First-principles data

Compound	Space group	Functional	Electrons' deformation potential [eV]
orthorhombic ZnSiAsP	No. 24	strained cells' levels (r2SCAN, without spin-orbit coupling)	1.8
tetragonal Ga2GeTe	No. 122	strained cells' levels (r2SCAN, without spin-orbit coupling)	7.8